Q: What does r²SCAN+DMFT at 600 K, paramagnetic give for SrNb3O6 (P6322) (double counting: following, kelvin: 600)?
A: The DMFT spectral gap in the paramagnetic state is 0.0 eV, the DMFT mass enhancement is 1.13 and the electronic specific heat coefficient γ per formula unit from dynamical mean-field theory is 9.3 mJ/(mol K²).

Q: What does r²SCAN+DMFT at 600 K with a fixed double counting, paramagnetic give for Zr2FeCo5B2 (P4/mbm) (double counting: fixed, kelvin: 600)?
A: The DMFT spectral gap in the paramagnetic state is 0.0 eV, the largest dynamically screened local magnetic moment along a single axis in the paramagnetic phase (DMFT) is 2.58 μ_B and the largest equal-time local moment ⟨m_z²⟩^(1/2) from dynamical mean-field theory (DMFT) is 2.80 μ_B.

Task: estimate the r²SCAN+DMFT at 600 K with a fixed double counting, paramagnetic result for hexagonal Co2B (P6222) (double counting: fixed, kelvin: 600).
Answer: DMFT spectral gap in the paramagnetic state 0.0 eV
Experimentally, Co2B (I4/mcm) has a band gap of 0 eV (a metal, no gap).

Task: estimate the r²SCAN+DMFT at 600 K with a fixed double counting, paramagnetic result for monoclinic VTiLa2O6 (P21/c) (double counting: fixed, kelvin: 600).
Answer: DMFT spectral gap in the paramagnetic state 0.0 eV, largest dynamically screened local magnetic moment along a single axis in the paramagnetic phase (DMFT) 2.56 μ_B and largest equal-time local moment ⟨m_z²⟩^(1/2) from dynamical mean-field theory (DMFT) 2.73 μ_B